{"formula": "Rb2TlYF6", "sg": "Fm-3m", "xc": "r2SCAN0", "net magnetic moment μ [μB per atom]": 0.00}
{"formula": "hexagonal LuTlF6", "sg": "P-6", "xc": "DFT-HSE06", "calculated band gap [eV]": 5.21}